DFT results

- RbCrS2 (R3m, No. 160), ε_biax = -2% in the (10-10) plane: SevenNet-l3i5 (machine-learned potential) lowest optical phonon frequency at Γ (imaginary shown as negative) 79.95 cm⁻¹
- ZrNb2 (Cmcm): PET-MAD-S 1.6 (machine-learned potential) lowest optical phonon frequency at Γ (imaginary shown as negative) 62.34 cm⁻¹
- Ge3Si3C2 (Pmm2), at 3 GPa: PBEsol lowest optical phonon frequency at Γ (imaginary shown as negative) 77.06 cm⁻¹
- ScSi2 (P6/mmm, No. 191), lattice fixed to that of YSi2: PBEsol lowest optical phonon frequency at Γ (imaginary shown as negative) 65.60 cm⁻¹